Computed values

DFT-r2SCAN gives Hf2CuP [P21/m] a mean Bader basin volume (Hf) of 14.7 Å³, a mean Bader basin volume (Cu) of 16.7 Å³ and a mean Bader basin volume (P) of 19.6 Å³.

r²SCAN+rVV10 gives monoclinic C12H12O6P2Pb [C2/c, No. 15] a mean Bader basin volume (Pb) of 21.3 Å³, a mean Bader basin volume (H) of 5.8 Å³, a mean Bader basin volume (C) of 12.1 Å³, a mean Bader basin volume (P) of 3.5 Å³ and a mean Bader basin volume (O) of 16.8 Å³.

r²SCAN+rVV10 gives monoclinic C16H13NO5S2Se [P21, No. 4] a mean Bader basin volume (C) of 10.4 Å³, a mean Bader basin volume (H) of 5.7 Å³, a mean Bader basin volume (O) of 16.5 Å³, a mean Bader basin volume (N) of 10.6 Å³, a mean Bader basin volume (Se) of 23.6 Å³ and a mean Bader basin volume (S) of 13.5 Å³.

r²SCAN+rVV10 predicts that orthorhombic Ba2GdInSe5 [Cmc21, No. 36] has a mean Bader basin volume (Ba) of 27.0 Å³, a mean Bader basin volume (Gd) of 17.7 Å³, a mean Bader basin volume (In) of 20.0 Å³ and a mean Bader basin volume (Se) of 35.5 Å³.

r²SCAN+U predicts that monoclinic BaMn2Fe4O11 [Cc, No. 9] has a mean Bader basin volume (Ba) of 21.0 Å³, a mean Bader basin volume (Mn) of 6.7 Å³, a mean Bader basin volume (Fe) of 8.0 Å³ and a mean Bader basin volume (O) of 11.8 Å³.

DFT-r2SCAN predicts that orthorhombic Fe2PdPt [Cmmm, No. 65] has a mean Bader basin volume (Fe) of 10.6 Å³, a mean Bader basin volume (Pd) of 15.9 Å³ and a mean Bader basin volume (Pt) of 18.2 Å³.

r²SCAN+rVV10 gives tetragonal Ag3Te2 [P4mm, No. 99] a mean Bader basin volume (Ag) of 18.8 Å³ and a mean Bader basin volume (Te) of 32.7 Å³.

r²SCAN+rVV10 gives tetragonal AuSn5Te4 [I4/mmm, No. 139] a mean Bader basin volume (Au) of 29.4 Å³, a mean Bader basin volume (Sn) of 24.6 Å³ and a mean Bader basin volume (Te) of 35.4 Å³.

DFT-r2SCAN predicts that rhombohedral Ca2InN [R-3m, No. 166] has a mean Bader basin volume (Ca) of 14.7 Å³, a mean Bader basin volume (In) of 42.1 Å³ and a mean Bader basin volume (N) of 20.2 Å³.

DFT-r2SCAN predicts that tetragonal La2FeRh3As4 [P-4m2, No. 115] has a mean Bader basin volume (La) of 21.0 Å³, a mean Bader basin volume (Fe) of 13.6 Å³, a mean Bader basin volume (Rh) of 18.6 Å³ and a mean Bader basin volume (As) of 18.8 Å³.

DFT-r2SCAN predicts that monoclinic Sc4SiTe2Se [P2/m, No. 10] has a mean Bader basin volume (Sc) of 12.0 Å³, a mean Bader basin volume (Si) of 31.5 Å³, a mean Bader basin volume (Te) of 37.0 Å³ and a mean Bader basin volume (Se) of 30.3 Å³.

DFT-r2SCAN predicts that orthorhombic ScMg3Pt3 [Cmmm, No. 65] has a mean Bader basin volume (Sc) of 11.6 Å³, a mean Bader basin volume (Mg) of 6.7 Å³ and a mean Bader basin volume (Pt) of 31.9 Å³.

DFT-r2SCAN predicts that cubic CoAlSi [F-43m, No. 216] has a mean Bader basin volume (Co) of 18.4 Å³, a mean Bader basin volume (Al) of 5.5 Å³ and a mean Bader basin volume (Si) of 16.6 Å³.

r²SCAN+U gives monoclinic Ag2Ni(BO3)2 [C2/m, No. 12] a mean Bader basin volume (Ag) of 16.1 Å³, a mean Bader basin volume (Ni) of 8.3 Å³, a mean Bader basin volume (B) of 1.5 Å³ and a mean Bader basin volume (O) of 12.3 Å³.

r²SCAN+rVV10 gives orthorhombic FrAuThTe3 [Cmcm, No. 63] a mean Bader basin volume (Fr) of 42.8 Å³, a mean Bader basin volume (Au) of 26.9 Å³, a mean Bader basin volume (Th) of 23.2 Å³ and a mean Bader basin volume (Te) of 43.2 Å³.

r²SCAN+U gives monoclinic YCu2F6 [C2/m, No. 12] a mean Bader basin volume (Y) of 12.1 Å³, a mean Bader basin volume (Cu) of 11.4 Å³ and a mean Bader basin volume (F) of 14.5 Å³.

DFT-r2SCAN gives rhombohedral YAgAu4Al2 [R-3m, No. 166] a mean Bader basin volume (Y) of 15.4 Å³, a mean Bader basin volume (Ag) of 15.9 Å³, a mean Bader basin volume (Au) of 25.8 Å³ and a mean Bader basin volume (Al) of 8.5 Å³.

DFT-r2SCAN predicts that cubic ZnIn2S4 [Fd-3m] has a mean Bader basin volume (Zn) of 14.3 Å³, a mean Bader basin volume (In) of 14.7 Å³ and a mean Bader basin volume (S) of 26.7 Å³.

DFT-r2SCAN predicts that Mn2ZnN [Cmcm] has a mean Bader basin volume (Mn) of 10.7 Å³, a mean Bader basin volume (Zn) of 15.9 Å³ and a mean Bader basin volume (N) of 9.8 Å³.

r²SCAN+rVV10 predicts that tetragonal FrAmTe4 [P4/nbm, No. 125] has a mean Bader basin volume (Fr) of 45.8 Å³, a mean Bader basin volume (Am) of 22.7 Å³ and a mean Bader basin volume (Te) of 39.8 Å³.

DFT-r2SCAN gives Ta6CoGa2 [P-62m] a mean Bader basin volume (Ta) of 16.4 Å³, a mean Bader basin volume (Co) of 15.1 Å³ and a mean Bader basin volume (Ga) of 17.2 Å³.

r²SCAN+rVV10 predicts that monoclinic NaZnSbSe3 [P21/m, No. 11] has a mean Bader basin volume (Na) of 10.2 Å³, a mean Bader basin volume (Zn) of 14.2 Å³, a mean Bader basin volume (Sb) of 23.9 Å³ and a mean Bader basin volume (Se) of 34.9 Å³.

r²SCAN+rVV10 gives monoclinic CuSH [P21, No. 4] a mean Bader basin volume (Cu) of 14.3 Å³, a mean Bader basin volume (H) of 5.6 Å³ and a mean Bader basin volume (S) of 22.4 Å³.

r²SCAN+U+rVV10 predicts that rhombohedral NiS2O6 [R3, No. 146] has a mean Bader basin volume (Ni) of 9.5 Å³, a mean Bader basin volume (S) of 5.2 Å³ and a mean Bader basin volume (O) of 15.4 Å³.

r²SCAN+U gives monoclinic YbMnF7 [P21, No. 4] a mean Bader basin volume (Yb) of 11.6 Å³, a mean Bader basin volume (Mn) of 6.2 Å³ and a mean Bader basin volume (F) of 13.7 Å³.

DFT-r2SCAN predicts that cubic MgNiPdGa [F-43m, No. 216] has a mean Bader basin volume (Mg) of 5.1 Å³, a mean Bader basin volume (Ni) of 15.6 Å³, a mean Bader basin volume (Pd) of 20.4 Å³ and a mean Bader basin volume (Ga) of 14.2 Å³.

DFT-r2SCAN gives orthorhombic Hf2CoGe [Amm2, No. 38] a mean Bader basin volume (Hf) of 14.8 Å³, a mean Bader basin volume (Co) of 18.3 Å³ and a mean Bader basin volume (Ge) of 21.3 Å³.

DFT-r2SCAN predicts that Ba5Re3O15Cl [P63cm] has a mean Bader basin volume (Ba) of 23.7 Å³, a mean Bader basin volume (Re) of 10.4 Å³, a mean Bader basin volume (O) of 14.8 Å³ and a mean Bader basin volume (Cl) of 34.0 Å³.

r²SCAN+rVV10 predicts that Mg5Al2Sb6 [Pbam] has a mean Bader basin volume (Mg) of 7.4 Å³, a mean Bader basin volume (Al) of 10.1 Å³ and a mean Bader basin volume (Sb) of 46.0 Å³.

DFT-r2SCAN predicts that hexagonal Zr5CuPb3 [P63/mcm, No. 193] has a mean Bader basin volume (Zr) of 17.1 Å³, a mean Bader basin volume (Cu) of 19.3 Å³ and a mean Bader basin volume (Pb) of 30.6 Å³.

DFT-r2SCAN gives monoclinic Ag2HgCl2F2 [C2/m, No. 12] a mean Bader basin volume (Ag) of 19.8 Å³, a mean Bader basin volume (Hg) of 19.5 Å³, a mean Bader basin volume (Cl) of 26.2 Å³ and a mean Bader basin volume (F) of 14.2 Å³.

DFT-r2SCAN gives monoclinic Rh4Si3P [Pm, No. 6] a mean Bader basin volume (Rh) of 16.2 Å³, a mean Bader basin volume (Si) of 10.8 Å³ and a mean Bader basin volume (P) of 13.5 Å³.